First-principles data

## fourth transition state in the aqueous cleavage of the Si-N bond of Si(NH2)2(OH)-NHSiH3 (a cluster model of silicon nitride) by water (helped by acetic acid), 3 further explicit waters, etchant at 1 mol/L, associative path; at this point: Si-O forms
ωB97M-V/SMD//B3LYP-D4 results
Si-N Wiberg bond order (bond to the leaving group): 0.71
intrinsic atomic orbital partial charge on the central silicon atom: 1.77 e
intrinsic atomic orbital (IAO) charge of the departing nitrogen: -1.20 e
WBI(Si–O, forming): 0.19

## bare (0001) surface of α-Al2O3, reaction AlCl3(py)2* + 3 H* (on O) → Al vacancy holding 3 H + AlCl3(py)2(g) (py = pyridine) at a top Al atom (originally bonded to 3 O), periodic surface cell, 1.37 nm² in area
HSE06-D3(BJ)//r2SCAN+rVV10 results
remark: not checked against measurements; a state may be metastable; crowded by its periodic images
desorption energy of the volatile etch product: 3.05 eV

## gas-phase dissociative electron attachment e⁻ + Al(OiPr)2 → Al(OiPr) + OiPr⁻
CCSD(T)//ωB97X-D3(BJ) results
remark: not checked against measurements
minimum energy thermochemically required for the reaction at 0 K: 1.01 eV

## amorphous-phase In2O3, O atom (neighbours In at 2.05 Å (which has 4 O), In at 2.12 Å (6 O), In at 2.20 Å (5 O); 2.12 Å from the defect) at an O vacancy (charge +2; the missing O was bonded to 4 In; nearest metals In at 2.2 Å, In at 2.5 Å, In at 2.9 Å, In at 3.0 Å and In at 3.6 Å), 1 eV line broadening, absolute energy scale set by the measured peak of ZnO
r2SCAN with half a core hole results
remark: such values missed their lab check; a learned potential made the glass
O K-edge absorption onset at a cross section of 0.25 Mb: 530.97 eV
center of gravity of the O K-edge absorption from 528 to 548 eV: 538.18 eV
energy of the 1st of 2 peaks in the oxygen K-edge X-ray absorption spectrum: 533.2 eV
O K-edge NEXAFS peak energy (2nd peak out of 2): 537.9 eV

## amorphous-phase InGaZnO4, O atom (of a hydroxyl; neighbours Ga at 1.86 Å (which has 5 O), In at 2.17 Å (6 O); H at 1.035 Å; 1.03 Å from the defect) at interstitial H (charge +1; as a hydroxyl; nearest metals Ga at 2.3 Å, Zn at 2.6 Å, In at 2.8 Å, In at 2.9 Å and In at 3.0 Å)
r2SCAN ΔSCF results
remark: a learned potential made the glass; includes a lasting rearrangement of the glass; without the cell's charged background, about 0.2 eV higher per unit of positive charge
O 1s core-level binding energy shift relative to the O average in the defect-free film: 0.58 eV

## gas-phase reaction GeH3(OH) → GeH2 + H2O
ωB97M-V//PBE0-D3(BJ) results
remark: not checked against measurements
Δ‡H at 298 K (one step): 241.7 kJ mol⁻¹
ΔG‡ (298 K, 1 bar), one step: 241 kJ mol⁻¹
ΔG‡ (500 K, 1 bar), one step: 240 kJ mol⁻¹
ΔG‡ (700 K, 1 bar), one step: 240 kJ mol⁻¹

## gas-phase dissociation B(CH2Ph)Cl2 → BCl2 + CH2Ph
r2SCAN-D4//ωB97X-D3(BJ) results
remark: not checked against measurements
0 K bond dissociation energy: 3.55 eV

## gaseous Ru(CO)(PF3)⁺, cation of: carbonyl(trifluorophosphine)ruthenium
ωB97M-V//ωB97X-D3(BJ) results
spin degeneracy of the electronic ground state: 2

## the gas-phase reaction Ru(EtCp)(dmpd) → Ru(cyclo[C(CH2)CHCHCHCH])(dmpd) + CH3, dmpd: 2,4-dimethylpentadienyl
r2SCAN+rVV10//PBE0-D3(BJ) results
remark: not checked against measurements
298 K enthalpy of reaction: 298.5 kJ mol⁻¹

## Ru (space group #194), substitutional Ti dopant (TiRu)
PBEsol on r2SCAN geometries results
remark: not checked against measurements
dissolution energy of Ti, referenced to bulk Ti: -1.06 eV

## the gas-phase reaction Fe(CO)4(CNMe) → Fe(CO)4 + CNMe, CNMe: methyl isocyanide
r2SCAN-D4//PBE0-D3(BJ) results
remark: this method missed its lab check; a ground state's spin is unsure
BDE at 298 K: 198.4 kJ mol⁻¹

## Ni(111) slab with a BH adsorbate layer, slab area 0.85 × 10⁻¹⁴ cm² per cell
RPBE//rev-vdW-DF2 results
remark: not checked against measurements
average formation energy per adsorbate at a coverage of 1.2 nm⁻², relative to gas-phase BH3 and H2: -1.13 eV
average formation energy per adsorbate at a coverage of 4.7 nm⁻², relative to gas-phase BH3 and H2: -1.17 eV
average formation energy per adsorbate at a coverage of 7.1 nm⁻², relative to gas-phase BH3 and H2: -1.17 eV
average formation energy per adsorbate at a coverage of 9.4 nm⁻², relative to gas-phase BH3 and H2: -1.18 eV
average formation energy per adsorbate at a coverage of 11.8 nm⁻², relative to gas-phase BH3 and H2: -1.14 eV
average formation energy per adsorbate at a coverage of 14.2 nm⁻², relative to gas-phase BH3 and H2: -1.06 eV

## TiCl4 adsorbed on Ge(110), with one H on each top Ge atom, coverage 0.74 per nm², intact
r2SCAN+rVV10 results
q_ads (Bader, net): -0.03 e
adsorption-induced vacuum level shift: 0.06 eV

## amorphous SiBCN containing 8 atomic percent hydrogen (modeled as Si28B24N54C8H10), reaction Si-C + H2O → Si-OH + H-C of one molecule with one Si-C bond, local environment of one typical 2.01 Å bond: 2 N and 2 C around the attacked Si, 4 Si around the leaving C, whose remaining bonds make 91°, 115° and 117° with that bond
transition-state theory on r2SCAN+rVV10 results
remark: not checked against measurements; the glass is a bond-switching model; this glass's gap and easiest reactions may be those of defects; rough, as the saddle's unstable mode wasn't resolved; no tunnelling or back reaction
log10 of the rate constant in s⁻¹ from the pre-reaction complex at 400 °C: 12.4
log10 of the rate in s⁻¹, normalized per bond, at the equilibrium gas loading for 1 bar and 400 °C: -25.6
log10 of the rate constant in s⁻¹ from the pre-reaction complex at 900 °C: 12.7
log10 of the rate in s⁻¹, normalized per bond, at the equilibrium gas loading for 1 bar and 900 °C: -13.0

## gaseous RuBr, name: ruthenium monobromide
CCSD(T)//ωB97X-D3(BJ) results
remark: not checked against measurements; includes a large, rough spin-orbit shift; not a one-electron transition, so may not be a spectrum's first strong band
vertical electron affinity: 1.52 eV
anion VDE: 1.64 eV

## isolated neutral He–Co atom pair, head-on approach along the lowest potential curve found, at the stated c.m. energy
scalar-relativistic CCSD(T) results
remark: not checked against measurements
minimum internuclear distance at a collision energy of 3000 eV: 0.1198 angstrom

## NiAl (space group Pm-3m), under a constant hydrostatic tension of 2 GPa, in tension along [111], other stresses relaxed, stress and strain counted from the hydrostatic state
GGA-PBEsol results
remark: not checked against measurements; in r2SCAN an instability sets in before the peak
ideal tensile strength (first maximum of the true stress): 22.1 GPa
engineering strain corresponding to the ideal tensile strength: 25 %

## CuCl2(001), reaction Cu(CO)* + CO(g) → Cu(CO)2* at a top Cu atom (originally bonded to 4 Cl), periodic surface cell, 1.67 nm² in area
HSE06-D3(BJ)//r2SCAN+rVV10 results
remark: not checked against measurements; a lower magnetic state may exist; an electron also moves, which the equation doesn't show; its electronic state is in doubt
ligand-uptake reaction energy: -0.18 eV

## hcp Ca, r2SCAN-relaxed structure
HSE06 + Boltzmann transport with a constant mean free path results
remark: not checked against measurements
transverse orbital magnetoresistance Δρ/ρ at Bλ = 100 T nm (averaged over three axes): 3.3 %
transverse orbital magnetoresistance Δρ/ρ at Bλ = 1000 T nm (averaged over three axes): 78 %
longitudinal orbital MR (three-axis average, field × mean free path = 100 T nm): 1.7 %
longitudinal orbital MR (three-axis average, field × mean free path = 1000 T nm): 35 %

## uncovered (110) face of molybdenum, C atom (in CH3; bonded to 3 H, and to 3 Mo of the surface) of the adsorbed product of the step Pt(MeCp)Me3 → Pt(MeCp)Me2* + Me*, adsorbate coverage of 0.89 per nm²
r2SCAN ΔSCF on r2SCAN+rVV10 geometries results
remark: its lab check passed, but had no case like this; the product may have lower forms
C 1s core-level binding energy (CLBE, Fermi-level reference, aligned to one measured peak): 284.12 eV

## diamond (C), substitutional Cu dopant (CuC)
HSE results
dNN(Cu–C) at q = +1: 1.79 angstrom
displacement of Cu from the lattice site in charge state +1: 0.05 angstrom
dNN(Cu–C) at q = 0: 1.79 angstrom
displacement of Cu from the lattice site in charge state 0: 0.00 angstrom
dNN(Cu–C) at q = -1: 1.76 angstrom
displacement of Cu from the lattice site in charge state -1: 0.09 angstrom

## Al3Os2 (space group #139), substitutional N (N_Al) in the off-centre configuration, Wyckoff position 4e (Al)
PBEsol + defect scattering theory results
remark: not checked against measurements; spin-orbit coupling would change it; another form has nearly the same energy
average residual resistivity per at.% over crystal directions, dilute limit: 30.5 μΩ cm per at.%

## fluorinated (-111)-oriented slab of monoclinic ZrO2 with 18.0 × 10¹⁴ fluorine atoms per cm², reaction ZrBr* + 3 F* → Zr vacancy + ZrF3Br(g) at a top Zr atom (originally bonded to already come out onto the surface, 6.4 Å from its site, and has 6 F), with surface reconstruction, 1.33 nm² surface cell
HSE06-D3(BJ)//r2SCAN+rVV10 results
remark: not checked against measurements; a state may be metastable; the surface has many rebuilt forms, and lower ones may exist; the surface is metastable, as it has a lower form
desorption energy of the volatile etch product: 2.48 eV

## CH2NH* → CH2N* + H* step on the Al-terminated γ-TiAl(110) slab
rev-vdW-DF2 results
transition-state N–H bond length for the bond being broken: 1.39 angstrom
magnitude of the imaginary vibrational wavenumber at the saddle point, slab kept rigid: 1219 cm⁻¹
Bader charge on the adsorbate in the transition state (net): -1.99 e
ΔE_ZPE‡ for the forward reaction: -0.18 eV

## a-Si3N4 with 4.3 NH2/nm² and 4.3 NH/nm², isopropanol adsorbed, 1.16 nm² of surface per supercell
HSE06-D3(BJ)//r2SCAN+rVV10 results
remark: not checked against measurements; one patch of a glass that a learned potential made; the slab has a lower form
adsorption energy for molecular (undissociated) adsorption, negative if favorable: -0.92 eV

## electron-induced dipolar dissociation of gaseous SbClBr2 into Br⁻ and SbClBr⁺
r2SCAN-D4//ωB97X-D3(BJ) results
remark: not checked against measurements
minimum energy thermochemically required for the reaction at 0 K: 7.71 eV

## gaseous Nb((CH3)3CN)(N(CH3)2)3, 10 Pa in 100 Pa of N2
unimolecular rate theory on ωB97M(2)//PBE0-D3(BJ) results
remark: the same calculation in ωB97M-V missed its lab check on main-group rates
log10 of the upper limit to the total single-step unimolecular decomposition rate in s⁻¹ at 100 °C: -12.0
log10 of the upper limit to the total single-step unimolecular decomposition rate in s⁻¹ at 200 °C: -6.5
log10 of the upper limit to the total single-step unimolecular decomposition rate in s⁻¹ at 300 °C: -2.3
log10 of the upper limit to the total single-step unimolecular decomposition rate in s⁻¹ at 400 °C: 0.8
temperature for an upper-limit total one-step unimolecular decomposition rate of 0.01 s⁻¹: 310 °C

## TS1 for Si–O cleavage by HF in the SiO2 cluster model Si(OSiH3)2Cl-OSiH3 in aqueous solution, 3 further explicit waters, etchant at 1 mol/L, associative path; at this point: Si-F forms and 2 H transfers
ωB97M-V/SMD//B3LYP-D4 results
Si-O Wiberg bond order (bond to the leaving group): 0.75
intrinsic atomic orbital partial charge on the central silicon atom: 1.76 e
intrinsic atomic orbital (IAO) charge of the departing oxygen: -1.00 e
WBI(Si–F, forming): 0.19

## O6Pb2TiZr (space group #160), P at an interstitial site (P_i)
DD-RSH-CAM results
remark: a lower state may be missing; the guest may have taken a host atom's site; this method missed its lab check
lowest thermodynamically stable charge state: -3 e

## pre-reactive complex for Al(CH3)3 + Si(OH)(NH2)3 → Al(OSi(NH2)3)(CH3)2 + CH4 (gas phase), singlet; second reactant: a molecular model of a silanol on nitride; surface modeled: silicon nitride
ωB97X-D3(BJ) results
H–C separation for the bond created by the reaction: 2.30 angstrom
Mayer bond order of the new H–C bond made by the reaction: 0.06

## In-Ga-Zn oxide (amorphous, 1:2:1 metal atomic ratio), Ga atom (bonded to 4 O; 3.34 Å from the defect) at interstitial H (charge -1; as a hydroxyl; nearest metals Ga at 2.4 Å, In at 2.5 Å, Ga at 3.0 Å, In at 3.3 Å and Ga at 3.3 Å)
LAK on r2SCAN geometries results
remark: such values missed their lab check; a learned potential made the glass; metals trap two of the electrons, and in HSE06 such forms are almost never as stable as charge +1; includes a lasting rearrangement of the glass
gallium-71 quadrupolar coupling C_Q: 14.7 MHz

## Si, Sn-H pair (Sn_Si–H_i), overall spin moment 0 μB when the defect charge is +1, 1 μB when it is 0, metastable arrangement when it is 0
r²SCAN results
remark: one charge is never the lowest (negative U); such values missed their lab check
relaxation energy in charge state +1, from the equilibrium geometry of charge state 0: 0.03 eV
S (q = +1, from the q = 0 geometry): 2.0
ħω_eff, charge state q = +1, along the +1/0 configuration coordinate: 13 meV
relaxation energy in charge state 0, from the equilibrium geometry of charge state +1: 0.03 eV
S (q = 0, from the q = +1 geometry): 1.9
ħω_eff, charge state q = 0, along the +1/0 configuration coordinate: 16 meV